Formula & Method & Remark & Result \\
\hline
amorphous Si$_{0.56}$Sr$_{0.35}$P$_{0.09}$O$_{1.695}$ & r2SCAN+rVV10 & a learned potential made the glass & mass density ρ$_{m}$ 3.228 g cm⁻³; E 58.726 GPa; average cation coordination 4.977; average bond length d$_{avg}$ 2.074 Å; formation energy -3.085 eV atom⁻¹ \\
amorphous Hf$_{0.58}$Nb$_{0.2}$Y$_{0.12}$La$_{0.1}$O$_{1.99}$ & r2SCAN+rVV10 & a learned potential made the glass & dens. 7.60 g cm⁻³ \\
amorphous SiAlO$_{x}$N$_{y}$ (Si:Al = 79:21, O:N = 68:32) & r2SCAN+rVV10 & a learned potential made the glass & phonon heat capacity C$_{v}$(100 K) in the harmonic approximation 0.219 J/(g K); phonon heat capacity C$_{v}$(150 K) in the harmonic approximation 0.376 J/(g K); phonon heat capacity C$_{v}$(200 K) in the harmonic approximation 0.513 J/(g K); phonon heat capacity C$_{v}$(250 K) in the harmonic approximation 0.630 J/(g K); phonon heat capacity C$_{v}$(300 K) in the harmonic approximation 0.728 J/(g K); phonon heat capacity C$_{v}$(400 K) in the harmonic approximation 0.876 J/(g K) \\
amorphous Al$_{0.39}$Zr$_{0.39}$Ga$_{0.17}$Ti$_{0.05}$O$_{1.72}$ & r2SCAN+rVV10 & a learned potential made the glass; this method failed its lab check; its conductivities tend to be low & diffuson thermal conductivity (Allen-Feldman) at room temperature 1.06 W m-1 K-1; thermal diffusivity κ/(ρc) at room temperature 0.424 mm²/s \\